* HfO2 (hafnia), O primary knock-on atom (PKA), m-phase (baddeleyite, a < b < c, β = 99°), PKA coordinated by 3 Hf, 192 atoms, T = 0 K, recoil along [0.28 -0.91 -1] at 45° to a bonded-neighbour direction, passing 0.3 Å from the O atom 2.5 Å downrange, one trajectory, E_PKA = 39.1 eV: r2SCAN molecular dynamics (remark: the pseudopotentials are a few % off in the closest collision) potential energy over the perfect crystal's (at 314.31 fs) 16.10 eV, potential energy over the perfect crystal's (at 468.05 fs) 13.45 eV
* AlAs (aluminum arsenide) (F-43m), As primary knock-on atom (PKA), 144-atom simulation box at 0 K, individual trajectory at recoil energy 17.2 eV, 4 bonded Al neighbours, impulse along [0.75 0.4 1] at 54° to the direction towards one of them, As atom 3.8 Å forward along the recoil axis and 1.4 Å off it: HSE06 on r2SCAN geometries (remark: not checked against measurements) potential energy over the perfect crystal's (at the trajectory's highest frame) 14.24 eV
* BN (F-43m), recoiling N atom, bonded to 4 B, 184-atom cell at 0 K, kicked about 3° off [110], 33° from pointing at a bonded neighbour, on a line that passes 0.1 Å from the N atom 2.5 Å ahead, one trajectory after a recoil of 29.7 eV: PBEsol on r2SCAN geometries (remark: not checked against measurements) potential energy over the perfect crystal's (at the trajectory's highest frame) 22.92 eV
* AlF3 (aluminium fluoride), F primary knock-on atom (PKA), α-AlF3 lattice, atom bound to 2 Al, 176-atom simulation cell, 0 K, knock-on along [0.76 0.24 -1 0.91], 28° from the nearest bond direction, trajectory line passing 0.7 Å from the F atom 5.0 Å in front, single simulation with 46.9 eV given to the recoil: r²SCAN (remark: not checked against measurements) potential energy over the perfect crystal's (at the trajectory's highest frame) 30.54 eV